Computed values

At the DD-r2SCAN level, S_O in InGaZnO4 (space group P2/m) (with its cations ordered, on the O site with 2 Ga + 2 Zn neighbours at a mean 1.99 Å, net spin 1 μB at charge +3 and 0 μB at charge +2, in a metastable form at charge +3) (remark: one charge is never the lowest (negative U); an unsure charge correction) shows a transition level above valence band (+3/+2) of 0.65 eV and a transition level below conduction band (+3/+2) of 3.44 eV.
At the PBE0-D3(BJ)//ωB97X-D3(BJ) level, the gas-phase dissociative ionization e⁻ + TeCl(NEtMe) → Te(NEtMe) + Cl⁺ + 2 e⁻ (remark: not checked against measurements) shows a thermochemical threshold energy at 0 K of 15.72 eV.
According to r2SCAN+rVV10//rev-vdW-DF2, SiH4 on Ir(111) in the presence of preadsorbed acac (3.1 ligands/nm²) (1.61 nm² cell, acac: acetylacetonate) (remark: the same calculation in rev-vdW-DF2 missed its lab check on clean surfaces; a pose with a barely broken bond is lower; an adsorbed state may be short-lived; it may split as it lands; the layer has a lower arrangement that the search missed; the search may have missed a lower arrangement of the layer) has an adsorption energy (negative if bound) of -0.23 eV.
According to transition-state theory with Eckart tunneling on PBE0-D3(BJ)//ωB97X-D3(BJ), the gas-phase reaction Ru(cyclo[CHCHCHCHN])(EtCp) + Si(NH2)4 → Ru(NHSi(NH2)3)(EtCp) + cyclo[CHCHCHCHNH] (second reactant: a molecular model of an amino group; surface modeled: silicon nitride) (remark: not checked against measurements; another of the model's groups binds in the highest saddle, which may lie too low) has a log10 of the rate constant in cm³ molecule⁻¹ s⁻¹ (100 °C, high-pressure limit) of -27.7, a log10 of the rate constant in cm³ molecule⁻¹ s⁻¹ (200 °C, high-pressure limit) of -25.2, a log10 of the rate constant in cm³ molecule⁻¹ s⁻¹ (300 °C, high-pressure limit) of -23.5 and a log10 of the rate constant in cm³ molecule⁻¹ s⁻¹ (400 °C, high-pressure limit) of -22.3.
According to transition-state theory on rev-vdW-DF2//r2SCAN+rVV10, the reaction C4H9S* + H2O → BuSH + OH* at a full inhibitor layer of butanethiol (bound by BuSH + OH* → C4H9S* + H2O; 3.3 per nm²) on amorphous HfO2 with 6.7 OH per nm² (1.19 nm² cell, gas at 10 Pa) (remark: r2SCAN+rVV10 missed its lab check on layers' densities and losses; an upper limit; from a constrained structure, not a true saddle; one patch of a glass that a learned potential made; with estimated vibrations) has a log10 of the net rate per site in s⁻¹, ignoring competing reactions (150 °C) of -1.5, a log10 of the net rate per site in s⁻¹, ignoring competing reactions (250 °C) of -0.6, a log10 of the net rate per site in s⁻¹, ignoring competing reactions (350 °C) of 0.1 and a log10 of the net rate per site in s⁻¹, ignoring competing reactions (450 °C) of 0.5.
According to r²SCAN, wurtzite Al0.75Sc0.25N with Y on 8.33% of the cation sites ((0001) film at -1% biaxial strain, one quasi-random Al32Sc12Y4N48 cell) (remark: the same calculation in r2SCAN+rVV10 missed its lab check) has an electromechanical coupling kt² of 13.2 %.
At the harmonic transition-state theory on optB88-vdW//rev-vdW-DF2 level, the reaction CH3CH2CH2C* → CH3CH2CHC* + H* on Al/Ir-terminated IrAl(110) (remark: the same calculation in rev-vdW-DF2 missed its lab check on barriers) shows a log10 of the forward rate constant in s⁻¹ (200 °C) of 6.2, a log10 of the forward rate constant in s⁻¹ (300 °C) of 7.3, a log10 of the forward rate constant in s⁻¹ (400 °C) of 8.1 and a log10 of the backward rate constant in s⁻¹ (300 °C, per site at unit coverages) of 4.6.
At the r2SCAN on PBEsol geometries level, Zr lattice sites left vacant at random in Al3Zr (space group Pm-3m) (5.8 per 100 lattice sites, or 23% of the Zr sites) shows a density of states at the Fermi level of 0.30 states/(eV atom).
At the binary-encounter-Bethe (BEB) theory on Hartree-Fock orbitals with an ωB97M-V threshold level, gaseous SbH(NHMe)2 (name: hydridobis(methylamido)antimony) (remark: not checked against measurements) shows a peak total electron-impact ionization cross section of 15.9 Å² and an electron energy at the peak of the ionization cross section of 68 eV.
According to r2SCAN molecular dynamics, one impact of a neutral 25 eV Ar atom on bare Cu(111) (incident along the normal, on a line that passes 1.39 Å from Cu at the top and 1.43 Å from Cu at the top, slab at 0 K, depths below the host's highest atom, negative above it) (remark: one trajectory, not a mean) has a distance from the projectile to its nearest atom (at 36.6 fs) of 1.70 Å, a distance from the projectile to its nearest atom (at 78.4 fs) of 2.66 Å, a distance from the projectile to its nearest atom (at 111.6 fs) of 3.15 Å, a distance from the projectile to its nearest atom (at 140.1 fs) of 3.44 Å, a distance from the projectile to its nearest atom (at 168.5 fs) of 3.83 Å and a distance from the projectile to its nearest atom (at 192.2 fs) of 4.17 Å.
According to r²SCAN, an O atom (bonded to 2 In and 1 Ga; to 3 In and 1 Ga without the defect; 2.78 Å from the defect) at interstitial H (charge -1; as H on metal; nearest metals In at 1.8 Å, In at 2.0 Å, Ga at 3.3 Å, Ga at 3.4 Å and Ga at 3.5 Å) in amorphous indium-gallium oxide (3:1 In:Ga) (remark: such values missed their lab check; a learned potential made the glass; usually not the lowest form at this charge; includes a lasting rearrangement of the glass) has a quadrupole coupling C_Q of ¹⁷O of -4.03 MHz and a field-gradient asymmetry η of 0.86.
According to r²SCAN, a Zn atom (bonded to 5 O; to 4 O without the defect; 2.36 Å from the defect) at interstitial H (charge -1; as a hydroxyl; nearest metals Zn at 2.4 Å, Zn at 2.4 Å, Ga at 2.5 Å, Zn at 2.6 Å and Ga at 2.8 Å) in a-InGaZnO (In:Ga:Zn = 4:2:3) (remark: not checked against measurements; a learned potential made the glass; it may ionize in a larger cell; metals trap two of the electrons, and in HSE06 such forms are almost never as stable as charge +1; without the cell's charged background, about 0.2 eV higher per unit of positive charge; with the core hole its sign may differ) has an initial-state Zn 1s binding-energy shift (relative to its element's mean in the defect-free film) of -0.17 eV and an initial-state Zn 1s binding-energy shift (relative to the same atom without the defect) of 0.23 eV.
At the r2SCAN+rVV10 level, one Xe atom in densified form of amorphous SiO2 (at one cell's bottleneck, in a ring of 8 Si and 8 O atoms, centred 1.76 Å from the nearest atom of the undisturbed glass, closest contact Xe to O 2.69 Å, at the transition state) (remark: the glass is a bond-switching model) shows a harmonic wavenumber of the guest with the glass held still (highest mode) of 170 cm-1 and a harmonic wavenumber of the guest with the glass held still (2nd highest mode) of 120 cm-1.
According to GGA-PBEsol, wurtzite-type Zn0.67Mg0.33O containing 2.08 at.% substitutional selenium on an anion basis (stress-free, one quasi-random Zn32Mg16O47Se cell) (remark: not checked against measurements) has a static permittivity perpendicular to c (at fixed strain) of 8.18 and a static permittivity along c (at fixed strain) of 9.31.
At the r²SCAN level, Ti at the coincidence boundary between Cu (111) and 3C-SiC (-1-1-1) terminated by C (substituting on the most compressed Cu site, one solute atom per 0.72 nm², matched at 13:9 surface cells, rotated by 13.9°, SiC strained by -1.4% and -1.4%) (remark: not checked against measurements; an idealized interface, with no sites tried inside the SiC) shows a segregation energy from a substitutional site in bulk Cu (negative if bound) of -0.49 eV.
At the r2SCAN-D4//ωB97X-D3(BJ) level, the gas-phase ion-pair formation e⁻ + GaMe(OAc) → Ga(OAc)⁺ + CH3⁻ + e⁻ (remark: not checked against measurements) shows a thermochemical threshold energy at 0 K of 9.99 eV.